Simulation summary

## SrV2MoO8 in No. 12, -1.5% equibiaxial strain in (010)
HSE results
maximum atom-resolved spin moment: 1.515 μB

## C14H14NiO16 in P-1
r2SCAN+rVV10 results
maximum atom-resolved spin moment: 1.714 μB

## ZnNiO2 in No. 47
LDA+U results
maximum atom-resolved spin moment: 1.645 μB

## Pu2SOF2 in P-4m2
HSE12s results
maximum atom-resolved spin moment: 4.541 μB

## BaRuSbO6 in No. 149
PBEsol+SOC results
maximum atom-resolved spin moment: 1.851 μB
largest single-atom μ_orb (magnitude): 0.038 μB

## MgVI4 in No. 12, 120° spiral spin structure
HSE06+D3(BJ) results
maximum atom-resolved spin moment: 2.659 μB
total energy difference ΔE relative to the FM-initialised state: 11.39 meV per V atom

## Sr2CoB2O6 in No. 12
vdW-DF results
maximum atom-resolved spin moment: 2.571 μB

## LaGdGeN2O2 in No. 156
PBEsol+SOC results
maximum atom-resolved spin moment: 6.736 μB
largest single-atom μ_orb (magnitude): 0.015 μB